Simulation summary

According to DFT-LDA, CaMgYWO₆ (space group Cm, no. 8) (remark: doubtful: it includes the strain energy of another functional's geometry) has a formation energy of -3.06 eV/atom.
At the PET-OMAD-S (machine-learned potential) level, PbCd₅Te₂S₄ (space group P1, no. 1) shows a formation energy of -0.48 eV/atom.
At the RPA@r2SCAN level, RhCu2Mg3 (space group P4/mmm) shows a formation energy of -0.23 eV/atom.
According to r2SCAN meta-GGA, ordered Ba₀.₅Ca₀.₅Te (space group P4/mmm, no. 123) has a formation energy of -1.93 eV/atom.
According to r2SCAN meta-GGA, TiSi₅C₆ (space group P3m1, no. 156) has a formation energy of -0.31 eV/atom.
According to OFR2, Zr₆NiIn₂ (space group P6̄2m, no. 189) (remark: doubtful: it includes the strain energy of another functional's geometry) has a formation energy of -0.31 eV/atom.
According to DFT-LDA, ScNaS₂ (space group R3̄m, no. 166) has a formation energy of -2.01 eV/atom.
At the DFT-LDA level, NbSn₂ (space group I4/mmm, no. 139) (remark: doubtful: it includes the strain energy of another functional's geometry) shows a formation energy of -0.15 eV/atom.
According to SCAN+rVV10, MgLaAg₂ (space group R3̄m, no. 166) has a formation energy of -0.33 eV/atom.
At the PET-OMAD-S (machine-learned potential) level, Sb₄GaNAs₄ (space group I4̄, no. 82) shows a formation energy of 0.23 eV/atom.
According to DFT-LDA, LiMgSeCl (space group R3m, no. 160) (remark: doubtful: it includes the strain energy of another functional's geometry) has a formation energy of -1.55 eV/atom.
At the PET-MAD-S 1.6+D3(BJ) (machine-learned potential) level, MgTiF6 (space group Fm-3m) shows a formation energy of -3.78 eV/atom.
At the DFT-LDA level, Ti2PtS4Se2 (space group P3m1) shows a formation energy of -1.05 eV/atom.
At the AM05 level, La2GeMoO8 (space group I-4) (remark: doubtful: it includes the strain energy of another functional's geometry) shows a formation energy of -2.61 eV/atom.
At the r2SCAN meta-GGA level, RbRhS₂ (space group R3m, no. 160) shows a formation energy of -0.91 eV/atom.
At the DFT-LDA level, Ba2FeCd (space group R3m) (remark: doubtful: it includes the strain energy of another functional's geometry) shows a formation energy of 0.35 eV/atom.
At the HSE06 hybrid DFT level, ordered Ga₀.₅Al₁.₅NP (space group P3m1, no. 156) shows a formation energy of -0.57 eV/atom.
According to TM, W₅Cu (space group P4/mmm, no. 123) (remark: doubtful: it includes the strain energy of another functional's geometry) has a formation energy of 0.21 eV/atom.
At the r2SCAN meta-GGA level, MgPb₂SnTe₄ (space group P2/m, no. 10) shows a formation energy of -0.55 eV/atom.
At the DFT (PBEsol) level, FeRh₄Ge₃ (space group P4/mmm, no. 123) shows a formation energy of -0.29 eV/atom.
At the HSE06 hybrid DFT level, HfPdCu (space group I4mm) (remark: doubtful: it includes the strain energy of another functional's geometry) shows a formation energy of -0.62 eV/atom.
At the r2SCAN+D3(BJ) level, CaSeS (space group Cmcm, no. 63) shows a formation energy of -1.45 eV/atom.
At the HSE06 hybrid DFT level, BaSrAgGe (space group R3m, no. 160) shows a formation energy of -0.40 eV/atom.
According to r2SCAN meta-GGA, Hf₂InC (hafnium indium carbide) (space group R3m, no. 160) has a formation energy of -0.82 eV/atom.